With DD-r2SCANH, we obtain for LiNdO₂ (space group P2₁/c, No. 14) (remark: 4f levels left out) an excess of the least direct gap over the band gap by DD-r2SCANH of 0.33 eV.
Calculations on K₂NaSbSeS₃ (space group P2₁, No. 4) with DD-r2SCANH with spin-orbit coupling yield an excess of the least direct gap over the band gap by DD-r2SCANH of 0.00 eV.
With DD-r2SCANH, we obtain for AlC2P (space group Pmc21) an excess of the least direct gap over the band gap by DD-r2SCANH of 0.54 eV.
With DD-r2SCANH with spin-orbit coupling, we obtain for Tl2HfSi3O9 (space group P63/m) an excess of the least direct gap over the band gap by DD-r2SCANH of 0.00 eV.
With DD-r2SCANH with spin-orbit coupling, we obtain for BeGaNS (space group R3m) an excess of the least direct gap over the band gap by DD-r2SCANH of 0.00 eV.
With DD-r2SCANH with spin-orbit coupling, we obtain for CdRh₂Se₄ (space group Fd3̄m, No. 227) an excess of the least direct gap over the band gap by DD-r2SCANH of 0.13 eV.
Calculations on CaAs₂O₆ (space group P3̄1m, No. 162) with DD-r2SCANH with spin-orbit coupling yield an excess of the least direct gap over the band gap by DD-r2SCANH of 0.29 eV.
Calculations on K3Bi2V3O12 (space group C2/c) with DD-r2SCANH with spin-orbit coupling yield an excess of the least direct gap over the band gap by DD-r2SCANH of 0.00 eV.